rhombohedral tantalum vanadium carbide (TaV2C2) (R-3m)
functional: HSE06 hybrid DFT
remark: without LO-TO splitting
highest-frequency Γ mode without LO–TO splitting: 675 1/cm

Sn4SSe2Te (C2/m), on the lattice of Pb4SSe2Te
functional: PET-OMAD-S (machine-learned potential)
remark: without LO-TO splitting
highest-frequency Γ mode without LO–TO splitting: 146 1/cm

monoclinic calcium zirconium titanium oxide (CaZrTi2O7) (C2)
functional: MACE-MPA-0 (machine-learned potential)
remark: without LO-TO splitting
highest-frequency Γ mode without LO–TO splitting: 790 1/cm

tetragonal WZnAl2 intermetallic (I-4m2), -1% isotropic strain within the (001) plane
functional: r2SCAN meta-GGA
remark: without LO-TO splitting
highest-frequency Γ mode without LO–TO splitting: 382 1/cm

AuAg2 (C2/m), -2.25% biaxial strain in the (001) plane, other dimensions held
functional: DFT (PBEsol)
remark: without LO-TO splitting
highest-frequency Γ mode without LO–TO splitting: 193 1/cm

rhombohedral magnesium bismuth oxide (MgBiO3) (R-3)
functional: MACE-MPA-0 (machine-learned potential)
remark: without LO-TO splitting
highest-frequency Γ mode without LO–TO splitting: 551 1/cm

rhombohedral calcium indium tin oxide (CaIn2SnO6) (R3), at a pressure of 12 GPa
functional: HSE06 hybrid DFT
remark: without LO-TO splitting
highest-frequency Γ mode without LO–TO splitting: 686 1/cm

SrAl2P2 (P63/mmc)
functional: PET-OMAD-S (machine-learned potential)
remark: without LO-TO splitting
highest-frequency Γ mode without LO–TO splitting: 413 1/cm

trigonal RbPtO6Cl (P312)
functional: r2SCAN meta-GGA
remark: without LO-TO splitting
highest-frequency Γ mode without LO–TO splitting: 749 1/cm

orthorhombic LaLuO3, -1% isotropic strain within the (001) plane
functional: r2SCAN meta-GGA
remark: without LO-TO splitting
highest-frequency Γ mode without LO–TO splitting: 645 1/cm

orthorhombic Be2HgSSe2 (Cmc2_1)
functional: r2SCAN meta-GGA
remark: without LO-TO splitting
highest-frequency Γ mode without LO–TO splitting: 524 1/cm

tetragonal WNb2Mo3 intermetallic (P4/mmm)
functional: DFT (PBEsol)
remark: without LO-TO splitting
highest-frequency Γ mode without LO–TO splitting: 264 1/cm

tetragonal sodium thallium niobium oxide (Na2TlNbO4) (I-42m), -3% isotropic strain within the (001) plane
functional: AM05
remark: without LO-TO splitting
highest-frequency Γ mode without LO–TO splitting: 796 1/cm

rhombohedral magnesium molybdenum chloride (MgMoCl6) (R-3)
functional: r2SCAN meta-GGA
remark: without LO-TO splitting
highest-frequency Γ mode without LO–TO splitting: 343 1/cm

tetragonal B2NP (P-4m2), +2% isotropic strain within the (001) plane
functional: DFT (PBEsol)
remark: without LO-TO splitting
highest-frequency Γ mode without LO–TO splitting: 888 1/cm

TlAlSSe (Pm)
functional: rVV10
remark: without LO-TO splitting
highest-frequency Γ mode without LO–TO splitting: 407 1/cm